DFT results

| Compound | Space group | Functional | Atomic volume [Å³ per atom] |
|---|---|---|---|
| InCuSi$_{2}$O$_{6}$ | R32 | SevenNet-0 (machine-learned potential) | 9.1 |
| ZnHgSn2As4 | I-4 | r2SCAN+D3(BJ)+SOC | 26.3 |